According to r2SCAN+rVV10, Cu₂CsI₃ in Cmcm, no. 63 has a magnetization M of 0.00 μB per atom.

According to r2SCAN, silver tantalate in R3̄c, no. 167 has a magnetization M of 0.00 μB per atom.

According to r2SCAN+rVV10, RuRbOF₄ in P2₁/m, no. 11 has a highest magnetic moment on any atom of 1.21 Bohr magnetons, a magnetization of 0.00 T and an E(lowest non-FM order) − E(FM) of -277 meV per magnetic atom.

According to r2SCAN+rVV10, rubidium stannate in Cmcm, no. 63 has an average volume per atom of 18.8 Å3/atom.